Calculated properties

Calculations on Pt6Ni5Al [C2/m] with HSE06 yield an average DOS within approximately ±0.4 eV of the Fermi level of 0.269 states/eV per atom, a spin polarisation near the Fermi level of -27.46 % and a max. atomic spin moment m_s of 1.370 Bohr magnetons. With LDA, we obtain for Zr2TiGeO8 [Imm2] a calculated direct gap E_g,dir of 1.974 eV. Calculations on Hf4Ir4Co4Zn3In [P-43m] with r²SCAN yield a calculated energy gap of 0.00 eV. With HSE06, we obtain for Cs2CeCl6 (0001) [P-3m1] (12.0 Å thick film) an ionization potential of 7.86 eV.